[r2SCAN on r2SCAN+rVV10 geometries] trigonally bonded (sp²) a-BN, one H2 molecule, at one cell's bottleneck, in a ring of 8 B and 8 N atoms, centred 2.03 Å from the nearest atom of the undisturbed glass, closest contact H to B 2.16 Å (remark: not checked against measurements; the glass is a bond-switching model; for the intact gas, which may also react with the glass): ETS − E_gas for permeation (TS: highest point of the easiest path through the glass, gas: free-gas reference state) = 0.61 eV, ETS − E_min for diffusion (TS: highest point of the easiest path through the glass, min: lowest-energy site) = 0.62 eV